[HSE06] zinc-blende gallium phosphide [F-43m], Ga antisite on the P site (Ga_P), charge +1, spin 3/2, about Td symmetry, nucleus: P with 4 Ga at 2.36 Å, 6.68 Å from the atom with the most spin, mean of 12 alike (remark: the ground state is unsure; the isotropic part lacks core polarization): isotropic ³¹P hyperfine coupling constant = -0.55 MHz, dipolar ³¹P hyperfine coupling T (A∥ = A_iso + 2T) = 0.40 MHz
[HSE06] beta-silicon nitride, complex formed by P substituting for Si and Ge substituting for Si (P_Si–Ge_Si), charge 0, spin 1/2, about C1 symmetry, nucleus: P with 4 N at 1.57 to 1.67 Å, part of the defect, 3.07 Å from the atom with the most spin (remark: this charge is never the stable one; the isotropic part lacks core polarization): isotropic ³¹P hyperfine coupling constant = 160 MHz, dipolar ³¹P hyperfine coupling T (A∥ = A_iso + 2T) = 18.1 MHz
[r2SCAN on HSE06 geometries] 4H-silicon carbide [P63mc], complex formed by Ti substituting for Si and P substituting for Si (Ti_Si–P_Si), 4H polytype, charge 0, spin 1/2, on the quasi-cubic site of Si and the quasi-cubic site of Si, about C1 symmetry, nucleus: P with 4 C at 1.75 to 1.83 Å, part of the defect, 3.16 Å from the atom with the most spin (remark: the isotropic part lacks core polarization): isotropic ³¹P hyperfine coupling constant = 198 MHz, dipolar ³¹P hyperfine coupling T (A∥ = A_iso + 2T) = 5.85 MHz